Computed values

formula, space group, system, functional, remark, result
Ti3AlC(001)–amorphous HfO2–Ti3AlC(001) junction, -, Al atom (bonded to 1 O at 1.85 Å and 6 Ti at 2.73 to 2.85 Å; bonded to the added O; 0.3 Å into the electrode from the electrode's outer plane) at interstitial O (1.2 Å outside the electrode's outer plane) in a stack, LAK ΔSCF on r2SCAN geometries, atoms' shifts narrowly missed their lab check; one small model of the interface; includes a wider rearrangement of the stack; the stack's own moments are left out; the frozen core made Al's shifts 12% off in test molecules, "EB(Al 2p, with defect) − EB(Al 2p, same atom without defect) 0.63 eV"
reaction chd* → cyclo[CH2CHCHCHCHCH]* + H* on Rh(111) precovered with 1.9 acac per nm², -, "1.57 nm² cell, acac: acetylacetonate, chd: 1,3-cyclohexadiene", optB88-vdW//rev-vdW-DF2, the same calculation in rev-vdW-DF2 missed its lab check on clean surfaces' barriers; the clean surface's cell may differ in width; the clean surface's value is doubtful, "change in transition-state energy from the clean surface, with both energies relative to the gas 0.30 eV"
SiO2 on the polar faces of Al0.25Ga0.75N, -, O atom (bonded to 1 Si at 1.58 Å and 1 Ga at 1.80 Å with an angle of 124°; 3.1 Å from the defect's centre; 1.4 Å into the amorphous SiO2 from the interface at the N face (000-1) of Al0.25Ga0.75N) at an N dangling bond (backed by two Ga and one Al) with O in place of the N (charge 0; 1.1 Å into the Al0.25Ga0.75N from the interface at the N face (000-1) of Al0.25Ga0.75N) in a stack, HSE06 ΔSCF, atoms' shifts narrowly missed their lab check; one small model of the interface, "EB(O 1s, with defect) − EB(O 1s, same atom without defect) -0.10 eV"
monoclinic hafnia, -, "Al substituting for Hf adjacent to W substituting for Hf, charge -1, spin 1, about C1 symmetry, nucleus: Hf with 7 O at 2.04 to 2.25 Å, 3.45 Å from the atom with the most spin", r2SCAN on HSE06 geometries, hardly checked against measurements for such a metal; the isotropic part lacks core polarization, ¹⁷⁷Hf Fermi contact hyperfine interaction 7.27 MHz; ¹⁷⁷Hf dipolar HFC A_dip (A∥ = A_iso + 2A_dip) 0.23 MHz
carbon substituting for oxygen together with added hydrogen near the amorphous HfO2/amorphous In3GaZn2O8 interface, -, 0.5 Å into the amorphous In3GaZn2O8 from interface 1, r2SCAN, one site in one model; includes a wider rearrangement of the stack; the passivant doesn't stay bonded at the defect; not checked against measurements, "Eb(H) at constant q = +4 (vs. free H atom, Eb > 0 means bound) 2.19 eV; Eb(H) at constant q = +3 (vs. free H atom, Eb > 0 means bound) 3.21 eV"
Al3Ta, I4/mmm, "interstitial N next to a vacancy of Ta, D022 structure", r2SCAN + defect scattering theory, "not checked against measurements; only the initial slope, as a whole at.% may add far less; spin-orbit coupling would change it", "isotropic average of the dilute-limit defect resistivity per at.% 115 μΩ cm per at.%; dρ_0,a/dc (c → 0) 133 μΩ cm per at.%; specific residual resistivity along the c axis (dilute limit) 79.6 μΩ cm per at.%"
short-circuited W(110)/Pca2_1-Hf0.5Zr0.5O2(001)/W(110) heterostructure, -, "8 cation planes thick, ordered alloy, bcc W strained to fit the film, abrupt single-domain model, polarization counted from cubic fluorite, with 1/2 O removed and 1/2 N added for each outermost cation at its top interface, at the top electrode", RPBE on r2SCAN+rVV10 geometries, the same calculation in r2SCAN+rVV10 missed its lab check; includes any change in the interface's bonding, change in electron barrier height on polarisation reversal (pointing away from the electrode minus towards it) 0.29 eV
α-Al2O3, R-3c, "Rh on Al's site, charge -3, spin 1/2, about C1 symmetry, nucleus: O with 3 Al at 1.81 to 1.83 Å and 1 Rh at 2.05 Å, 2.05 Å from the atom with the most spin", HSE06, this charge is never the stable one, isotropic ¹⁷O hyperfine constant A_iso -4.02 MHz; anisotropic ¹⁷O hyperfine coupling constant b (A∥ = a + 2b) -5.42 MHz; ¹⁷O quadrupolar coupling constant CQ -1.46 MHz; asymmetry of the EFG tensor 0.32; Voronoi atomic spin population ρ 0.034 electrons; p contribution to the site's PAW-sphere spin magnetisation 0.016 electrons
CoCl2 on Si-terminated CoSi2(111) with 3.6 preadsorbed N(CH3)2 per nm², -, 1.12 nm² cell, r2SCAN+rVV10//rev-vdW-DF2, the same calculation in rev-vdW-DF2 missed its lab check on clean surfaces, "adsorption energy (negative values indicate binding) -2.82 eV; change in adsorbate binding energy from the clean surface (positive = weakened, negative = strengthened) 0.17 eV"
w-aluminum nitride, -, "Ta substituting for Al, net spin 1 μB at charge +1 and 2 μB at charge 0", HSE06, -, configuration-coordinate difference ΔQ between the q = +1 and q = 0 equilibrium geometries 2.02 amu^½ Å; ΔR_max between charge states +1 and 0 0.13 Å
cubic yttria, No. 206, "Ca substituting for Y adjacent to Ca substituting for Y, charge -1, spin 1/2, on the Y site with 6 O at a mean 2.28 Å and the Y site with 6 O at a mean 2.28 Å, about C1 symmetry, nucleus: O with 4 Y at 2.25 to 2.37 Å, 2.89 Å from the atom with the most spin", HSE06, this charge is never the stable one, p contribution to the site's PAW-sphere spin magnetisation 0.051 electrons
"hydroxylated ZrO2(-111) of the monoclinic phase, with 4.5 bridging OH groups per nm²", -, "reaction O-H* + ZnEt2 → O-ZnEt* + C2H6 (first ligand exchange), 1.33 nm² cell", rev-vdW-DF2//r2SCAN+rVV10, not checked against measurements; includes a rearrangement of the surface, energy of adsorption of the unreacted species (exothermic taken as negative) -1.10 eV